Simulation summary

- (112̄0)-oriented YAlCO surface (R3̄m), 6.9-Å-thick slab: r2SCAN conduction band minimum below the vacuum level 1.82 eV
- MgZn2S2Se (Imm2), (100) surface, 5.8 Å film: r²SCAN+D3(BJ) conduction band minimum below the vacuum level 3.19 eV